First-principles data

Ti2NbMoC4 (space group R3m) | PET-OMat-S (machine-learned potential) | lowest optical phonon at the zone centre (negative if imaginary) 82.27 cm⁻¹
TaNbN2 (space group P-6m2) | PET-OMat-S (machine-learned potential) | lowest optical phonon at the zone centre (negative if imaginary) 158.8 cm⁻¹
1T-HfSe2 (space group P-3m1), +1% (0001) biaxial strain, out-of-plane dimension fixed | r2SCAN+rVV10 | lowest optical phonon at the zone centre (negative if imaginary) 103.8 cm⁻¹
CaZnO2 (space group C2/m) | MACE-MPA-0 (machine-learned potential) | lowest optical phonon at the zone centre (negative if imaginary) -91.66 cm⁻¹
Pd2LiBi (space group Fm-3m) | PET-OMAD-S (machine-learned potential) | lowest optical phonon at the zone centre (negative if imaginary) 88.22 cm⁻¹
t-Te, at 8 gigapascals | DFT (LDA) (remark: doubtful) | lowest optical phonon at the zone centre (negative if imaginary) -30.89 cm⁻¹
cubic CdTe, +2% (111) biaxial strain, out-of-plane dimension fixed | DFT-PBE | lowest optical phonon at the zone centre (negative if imaginary) 120.3 cm⁻¹
ZnSnN2 (space group P3m1) | DFT-PBE | lowest optical phonon at the zone centre (negative if imaginary) 91.98 cm⁻¹